Computed values

## dissociation of adsorbed CH3C(CH)CH3 into CH3C(C)CH3* and H* on Al-terminated Al3Ti(110)
r²SCAN+rVV10//rev-vdW-DF2 results
remark: not checked against measurements
ΔE_rxn (species adsorbed separately): 0.23 eV

## dissociation step *Mo(CH2CHCH2)3(CH2CHCH) → *Mo(CH2CHCH2)3 + *CH2CHCH on the (110) facet of Mo
r²SCAN+rVV10//rev-vdW-DF2 results
remark: this method puts whole depositions too far uphill
ΔE_rxn (species adsorbed separately): -0.36 eV

## bare Si(100), with buckled dimers (p(2×2)), reaction PH3 → PH2* + H*, 1.18 nm² cell
HSE06-D3(BJ)//r²SCAN+rVV10 results
remark: not checked against measurements
reaction energy to the adsorbed products, relative to the separated reactants: -2.25 eV

## bare Ir(111), reaction CoCp(CO)2 → Co(C5H5)(CO)* + CO* (dissociative adsorption), 1.02 nm² cell
rev-vdW-DF2//r²SCAN+rVV10 results
remark: not checked against measurements
reaction energy for the lowest-energy site found, from separated reactants to product: -3.17 eV

## fluorine-terminated m-HfO2(-111) with a F surface density of 18.3 nm⁻², ligand transfer F* + BBr3 → Br* + BFBr2, which hands Br to a top Hf atom (originally bonded to 5 F and 3 O), 1.31 nm² cell
ωB97M-V//r²SCAN+rVV10 results
remark: not checked against measurements; a surface atom is also pulled from its site; the product has a lower form; the starting site has a lower form; the surface is metastable, as it has a lower form
energy of reaction between the separated reactants and the separated products: 0.42 eV
ΔE_des of the gaseous product: 0.63 eV

## reaction cyclo[C(C(C)(CH2))CCC(CH2)CHCH]* → cyclo[C(CH2)CCCCHCH]* + CH2CC* on Ru(10-15)
r²SCAN+rVV10//rev-vdW-DF2 results
remark: not checked against measurements
ΔE_rxn (species adsorbed separately): 0.47 eV

## a-SiO2 with a surface OH coverage of 4.1 per nm², reaction O-H* + Ru(tmm)(CO)3 → O-Ru(CO)3(tmm·H)* (Ru(tmm)(CO)3 = tricarbonyl(trimethylenemethane)ruthenium) at a full inhibitor layer of (tert-butyl)(dimethylamino)dimethylsilane (bound by SiMe2(tBu)(NMe2) + H* → SiC6H15* + C2H7N; 2.1 per nm²), 1.45 nm² cell
r²SCAN+rVV10 results
remark: not checked against measurements; one patch of a glass that a learned potential made; the slab has a lower form
reaction energy to the adsorbed products, relative to the separated reactants: 0.21 eV

## reaction Cu(Cp)* + H* → Cu* + CpH* on Cu(111)
RPBE//rev-vdW-DF2 results
remark: this method puts whole depositions too far uphill
ΔE_rxn (species adsorbed separately): 1.02 eV

## surface reaction Ti(CH3)(NH2)Cl3* + H* ⟶ Ti(NH2)Cl3* + CH4* on the N/Ti-terminated TiN(100) slab
RPBE//rev-vdW-DF2 results
remark: this method puts whole depositions too far uphill
ΔE_rxn (species adsorbed separately): -1.55 eV

## surface reaction cyclo[CCCHCHCH](a) → CCHCHCHC(a) on the Rh(211) facet
rev-vdW-DF2 results
remark: not checked against measurements
ΔE_rxn (species adsorbed separately): -1.00 eV

## clean C54-TiSi2(001), reaction HfCp2Me2 → C12H15Hf* + H* (by C-H scission; HfCp2Me2 = bis(cyclopentadienyl)dimethylhafnium), 1.57 nm² cell
rev-vdW-DF2//r²SCAN+rVV10 results
remark: not checked against measurements; its electronic state is in doubt; other bonds change too; the slab has a lower form
reaction energy to the adsorbed products, relative to the separated reactants: -0.85 eV

## decomposition of adsorbed Co(PF3)2 to adsorbed Co(PF3) and adsorbed PF3 on Co/Si-terminated CoSi(100)
rev-vdW-DF2 results
remark: this method puts whole depositions too far uphill; a bond is so stretched that an adsorbate may be little more than its pieces
ΔE_rxn (species adsorbed separately): -0.04 eV

## W(110) with 0.9 Br per nm² on its terrace, etch step *WBr3 + *Br → WBr4(g) (the W is an adatom, and takes Br from the terrace), 1.13 nm² cell
r²SCAN+rVV10 results
remark: not checked against measurements; the initial surface has a lower form
reaction energy, final state the adsorbed product in its most stable form found: 0.28 eV

## dissociation of adsorbed SiClI2 into SiI2* and Cl* on Si-terminated TaSi2(10-12)
RPBE//rev-vdW-DF2 results
remark: not checked against measurements
ΔE_rxn (species adsorbed separately): -0.12 eV